We ran r2SCAN+rVV10 on ScGa2AlN4 [Pmm2] and found that its median of the optical transition energies is 7.097 eV.

We ran PBEsol on V4Mo [R-3m] and found that its lowest zone-centre optic mode frequency (negative when imaginary) is 213.4 cm⁻¹.

When Ba2Zn7Cd [P-4m2] (+2% uniaxial strain along [110]) is calculated with r2SCAN-L, the density of states within about 0.2 eV of the Fermi energy is 0.688 states/eV per atom.

We ran BEEF-vdW on A15 V3Au and found that its formation enthalpy is 0.02 eV per atom.

We ran EAM (force field) on ZrPt6Al [P4/mmm] (remark: without LO-TO splitting) and found that its maximum zone-center phonon frequency (no LO-TO splitting) is 258 cm⁻¹.

We ran r²SCAN on Fe2CoPdNi4 [P4/mmm] and found that its net magnetic moment μ is 1.40 μ_B/atom.

We ran r²SCAN on Pb2OF2 [P42/nmc] and found that its formation enthalpy is -2.14 eV per atom.

We ran PET-OMat-S (machine-learned potential) on MoRu2RhAl2 [P4mm] (remark: without LO-TO splitting) and found that its maximum zone-center phonon frequency (no LO-TO splitting) is 337 cm⁻¹.

When C9H14Br6N2O4 [P21] (on the lattice of C9H14Cl6N2O4) is calculated with r2SCAN+D3(BJ), the calculated min. direct gap is 3.167 eV.

We ran r²SCAN on HfAg [P4/nmm] and found that its reflectance (589 nm) is 55.13 %, its refractive index at 589 nm is 3.823, its extinction coefficient κ (λ = 589 nm) is 3.290, its refractive index at 193 nm is 1.778 and its extinction coefficient κ (λ = 193 nm) is 1.788.

We ran SCAN on Ru2CoSi [F-43m] and found that its net magnetic moment μ is 1.00 μ_B/atom.

When Ta7Ru [Im-3m] is calculated with r²SCAN, the density of states within about 0.2 eV of the Fermi energy is 1.064 states/eV per atom, the arithmetic mean of the Voigt and Reuss shear moduli is 50.51 GPa, the Young's modulus (Voigt–Reuss–Hill average) is 140.5 GPa, the second-order elastic constant C11 is 297.1 GPa, the second-order elastic constant C12 is 173.8 GPa and the second-order elastic constant C44 is 44.19 GPa.

We ran PBEsol on HfV2C2 [C2] and found that its density of states within about 0.4 eV of the Fermi energy is 0.551 states/eV per atom and its energy relative to the Immm ordering is 147.4 meV/atom.

We ran HSE06 on Co2Pt [Cmcm] (-3.6% uniaxial strain along [100], other dimensions held) and found that its density of states within about 0.2 eV of the Fermi energy is 0.310 states/eV per atom, its spin polarization near the Fermi level is -23.78 % and its maximum site-projected spin moment is 2.198 μ_B.

We ran r²SCAN on ordered Nb0.3Ta0.7 [C2/m] and found that its density of states within about 0.2 eV of the Fermi energy is 1.346 states/eV per atom.

We ran rVV10 on C8H12P4 [P-1] and found that its longest C bond length in the first coordination shell is 1.563 Å.